DFT results

hydroxylated (-111) face of monoclinic-phase HfO2 bearing 2.3 terminal and 2.3 bridging OH groups per square nanometer, surface Hf atom (bonded to 6 O, and to S of the adsorbate; 1.8 Å below the adsorbate-free surface's top heavy atom) beside intact adsorbed EtSH, surface concentration Γ = 0.76 nm⁻² by r2SCAN+rVV10 -> shortest Hf–O bond length 2.05 Å, maximum bond distance r_max(Hf–O) 2.24 Å, Hf(surface)-S(adsorbate) bond distance 2.81 Å